Calculated properties

According to r2SCAN meta-GGA, Fe2CoAuN (space group P4/mmm) has a plasma frequency of 3.58 eV, a rms Fermi velocity of 2.87 ×10⁵ m/s, a resistivity times mean free path of 13.7 ×10⁻¹⁶ Ω m², a lowest plasma frequency of 3.44 eV, a highest plasma frequency of 3.64 eV and a resistivity times mean free path along best axis of 13.6 ×10⁻¹⁶ Ω m².
According to r²SCAN+U, Mn2FeTi3(PO4)6 (space group R3) has an electrons per atom (filled shells, Mn 3d) of 5.1, a band centre from the valence band top (filled shells, Mn 3d) of -4.00 eV, an electrons per atom (filled shells, Fe 3d) of 6.1, a band centre from the valence band top (filled shells, Fe 3d) of -3.45 eV, an electrons per atom (filled shells, Ti 3d) of 1.9 and a band centre from the valence band top (filled shells, Ti 3d) of -6.53 eV.
According to r2SCAN meta-GGA, Hf2ZrNbO (space group P4/mmm) has a quadrupole coupling size (Zr) of 14.9 MHz, a highest NQR line (Zr) of 4.47 MHz, a field gradient Vzz (Nb) of -1.47 ×10²¹ V/m², a field gradient's asymmetry (Nb) of 0.00, a quadrupole coupling size (Nb) of 11.4 MHz and a highest NQR line (Nb) of 1.90 MHz.
According to r2SCAN meta-GGA, Lu3NbO7 (space group P-1) has an elastic constant (C24) of 6.7 GPa, an elastic constant (C25) of 2.1 GPa, an elastic constant (C26) of 23.8 GPa, an elastic constant (C34) of 23.7 GPa, an elastic constant (C35) of -25.2 GPa and an elastic constant (C36) of 14.4 GPa.
According to r2SCAN meta-GGA, TiNiPdIn (space group F-43m) has a unscreened plasma energy of free electrons of 3.90 eV, a lowest plasmon of 13.34 eV, a sunlight absorbed by an opaque piece of 46 %, a daylight through a 10 nm film of 23 % and a mean interband ε2 from 800 to 2500 nm of 29.
At the r²SCAN+rVV10 level, C34H28N6O2 (space group P-1) shows a mean Bader charge (C) of 0.24 e, a mean Bader charge (H) of 0.06 e, a mean Bader charge (O) of -1.16 e and a mean Bader charge (N) of -1.29 e.
At the r²SCAN+rVV10 level, NbBi2 (space group C2/m) shows a states at Fermi level with spin-orbit coupling of 0.20 per eV per atom.
At the r2SCAN meta-GGA level, PtIn6Ga2O8 (space group Fm-3m) shows a mean Bader charge (Pt) of -1.49 e, a mean Bader charge (In) of 1.38 e, a mean Bader charge (Ga) of 1.90 e and a mean Bader charge (O) of -1.32 e.
At the r2SCAN meta-GGA level, Ti2SnC MAX phase shows a unscreened plasma energy of free electrons of 4.63 eV, a least unscreened plasma energy over polarisations of 3.27 eV, a lowest plasmon of 16.18 eV, a sunlight absorbed by an opaque piece of 47 %, a daylight through a 10 nm film of 25 % and a width of hyperbolic range of 0.00 eV.
According to r2SCAN meta-GGA, Zn2Fe3VO8 (space group C2/m) has a mean spins with what they induce (V) of 1.71 μB.
At the r²SCAN+rVV10 shifted to the HSE06 gap level, TlSO2Cl (space group P21) shows an onset of direct absorption at 1 per μm of 3.58 eV, a calculated onset above band gap of 0.08 eV, an onset of direct absorption at 10 per μm of 3.65 eV, a direct absorption at 589 nm of 0.00 per μm and an efficiency of an ideal solar cell 0.5 μm thick by direct absorption of 0.9 %.
At the r²SCAN+rVV10 level, TlDySe2 (space group R-3m) shows an elastic constant (C11) of 84.7 GPa, an elastic constant (C12) of 23.4 GPa, an elastic constant (C13) of 31.0 GPa, an elastic constant (C33) of 80.1 GPa, an elastic constant (C44) of 30.9 GPa and an elastic constant (C14) of 12.5 GPa.
According to r2SCAN meta-GGA, La2Pd3AuGa4 (space group P-4m2) (remark: metallic, and in good metals electrons carry most of the heat) has a bulk over shear modulus of 5.87, a longitudinal sound speed of 3.82 km/s, a transverse sound speed of 1.42 km/s, a mean sound speed of 1.62 km/s, a Debye temperature of 177 K and a minimum lattice thermal conductivity of 0.50 W/(m K).
According to r2SCAN meta-GGA, Eu2BrClF2 (space group P4mm) has a volume of 21 Å³ per atom.
According to r2SCAN meta-GGA, Ag2PF6 (space group C2/c) has a density of 4.93 g/cm³.
According to r2SCAN meta-GGA, PdHg4 (space group Im-3m) has a colour CIELAB (L*) of 83, a colour CIELAB (a*) of 3, a colour CIELAB (b*) of 12 and a colour CIELAB (C*) of 12.
At the r2SCAN meta-GGA level, Hf2NiGe2 (space group C2/m) shows an interband ε2 (3 eV) of 15 and an interband ε2 (5 eV) of 11.
At the HSE06 hybrid DFT level, Gd3UO4Br4 (space group Amm2) shows a calculated band gap of 2.1 eV.
According to r2SCAN meta-GGA, Zr4ZnAlN2 (space group P-6m2) has a plasma frequency of 2.73 eV, a rms Fermi velocity of 3.67 ×10⁵ m/s, a resistivity times mean free path of 25.7 ×10⁻¹⁶ Ω m², a lowest plasma frequency of 2.29 eV, a highest plasma frequency of 2.93 eV and a resistivity times mean free path along best axis of 23.8 ×10⁻¹⁶ Ω m².
According to r2SCAN meta-GGA, Na2PuSbS4 (space group P2/m) has a nearest neighbours (Sb–S) of 2.77 Å, a nearest neighbours (Pu–S) of 2.80 Å and a nearest neighbours (Na–S) of 2.92 Å.
According to r²SCAN+rVV10, Cs2BaIn2I6 (space group C2/m) has a mean Bader basin volume (Cs) of 42.7 Å³, a mean Bader basin volume (Ba) of 29.5 Å³, a mean Bader basin volume (In) of 36.0 Å³ and a mean Bader basin volume (I) of 59.2 Å³.
According to r2SCAN meta-GGA, Zr4MoPd3 (space group P4/mmm) has a mean Bader charge (Zr) of 1.40 e, a mean Bader charge (Mo) of -1.19 e and a mean Bader charge (Pd) of -1.47 e.
At the r2SCAN meta-GGA level, Mg4Pd2Sn5 (space group P2/m) (remark: metallic, and in good metals electrons carry most of the heat) shows a bulk over shear modulus of 3.26, a longitudinal sound speed of 3.66 km/s, a transverse sound speed of 1.71 km/s, a mean sound speed of 1.92 km/s, a Debye temperature of 206 K and a minimum lattice thermal conductivity of 0.51 W/(m K).
According to r²SCAN+U, Fe2Ti3Nb(PO4)6 (space group P1) has an electrons per atom (filled shells, P 3p) of 1.0, a band centre from the valence band top (filled shells, P 3p) of -7.94 eV, an electrons per atom (filled shells, O 2p) of 5.0 and a band centre from the valence band top (filled shells, O 2p) of -5.70 eV.